Calculated properties

Calculations on La3Ir3Si7 (Amm2) with r2SCAN yield a shear modulus μ of 62.9 GPa, an elastic modulus (E) of 163 GPa, a Poisson ratio (ν) of 0.29, a density ρ of 8.03 g/cc, a bulk modulus (K) of 130 GPa and an A<sub>U</sub> of 0.05.

With r2SCAN+rVV10, we obtain for Sn3Sb2Se6 (P-3) a shear modulus μ of 12.1 GPa, an elastic modulus (E) of 32.3 GPa, a Poisson ratio (ν) of 0.34, a density ρ of 5.56 g/cc, a bulk modulus (K) of 33.4 GPa and an A<sub>U</sub> of 1.9.

Calculations on orthorhombic V<sub>11</sub>Pt (Immm) with r2SCAN yield a shear modulus μ of 59.6 GPa, an elastic modulus (E) of 163 GPa, a Poisson ratio (ν) of 0.37, a density ρ of 7.86 g/cc, a bulk modulus (K) of 208 GPa and an A<sub>U</sub> of 0.61.

Calculations on tetragonal Cs<sub>3</sub>GeF<sub>7</sub> (P4/mbm) with r2SCAN yield a shear modulus μ of 11.1 GPa, an elastic modulus (E) of 29.1 GPa, a Poisson ratio (ν) of 0.32, a density ρ of 4.60 g/cc, a bulk modulus (K) of 26.0 GPa and an A<sub>U</sub> of 1.8.